formula; system; theory; remark; result
the reaction Cu(P(CH3)3)(acac)* → Cu(acac)* + P(CH3)3* on Al-terminated θ-CuAl2(001); acac: acetylacetonate; harmonic transition-state theory on optB88-vdW//rev-vdW-DF2; "the same calculation in rev-vdW-DF2 missed its lab check on barriers; the barrier may be far too high, as the path may not begin at the reactant's lowest pose"; log10 of the reaction probability per collision from the gas (300 °C) 0.0
gas-phase silylation Si(CH3)3(N(CH3)2) + Si2H6 → CH3Si(CH3)2SiH3 + SiH3N(CH3)2; -; CCSD(T)//ωB97X-D3(BJ); not checked against measurements; reaction enthalpy at 298 K 16.3 kJ/mol